Simulation summary

| Compound | Space group | System | Method | Remark | A<sub>iso</sub>(¹⁷⁷Hf) [MHz] | Axial hyperfine constant b of hafnium-177 with A∥ = a + 2b [MHz] |
|---|---|---|---|---|---|---|
| HfZrO<sub>4</sub> | Pc | N interstitial, polar orthorhombic phase, Hf and Zr in alternate (001) planes, charge +2, spin 1/2, about C1 symmetry, nucleus: Hf with 7 O at 1.97 to 2.27 Å and 1 N at 2.37 Å, 2.37 Å from the atom with the most spin | r2SCAN on HSE06 geometries | the isotropic part lacks core polarization | -8.18 | 2.22 |
| baddeleyite-type HfO<sub>2</sub> | - | complex of a substitutional F impurity at the O site and a substitutional Al impurity at the Hf site, charge +1, spin 1/2, on the O site with 3 Hf at a mean 2.08 Å, about C1 symmetry, nucleus: Hf with 6 O at 2.02 to 2.23 Å and 1 F at 2.21 Å, 2.19 Å from the atom with the most spin | PBEsol on HSE06 geometries | a lower, rearranged state exists; the isotropic part lacks core polarization | -10.5 | 0.77 |